Task: estimate the r2SCAN meta-GGA result for LiCuPu2S5 in Cmc21.
Answer: magnetic moment per atom 0.00 Bohr magnetons per atom

Task: estimate the r²SCAN+U result for F4 Mn3 O2 in Pmn21, No. 31.
Answer: magnetic moment per atom 1.44 Bohr magnetons per atom

Task: estimate the r2SCAN meta-GGA result for Co3 H4 Mn1 in Pm-3m, No. 221.
Answer: magnetic moment per atom 0.88 Bohr magnetons per atom

Q: What does r2SCAN meta-GGA give for ScFeGa in Imma?
A: The magnetic moment per atom is 0.55 Bohr magnetons per atom.

Q: What does r2SCAN meta-GGA give for In2 Mg1 Sc5 in Amm2, No. 38?
A: The magnetic moment per atom is 0.32 Bohr magnetons per atom.

Q: What does r2SCAN meta-GGA give for ZnMnSnS4 in Imma?
A: The magnetic moment per atom is 0.00 Bohr magnetons per atom.

Q: What does r²SCAN+rVV10 give for Br2 Ca2 Cu2 O4 Yb1 in I4/mmm, No. 139?
A: The magnetic moment per atom is 0.00 Bohr magnetons per atom.

Q: What does r2SCAN meta-GGA give for Ca4 Cu5 O10 in Cmme, No. 67?
A: The magnetic moment per atom is 0.00 Bohr magnetons per atom.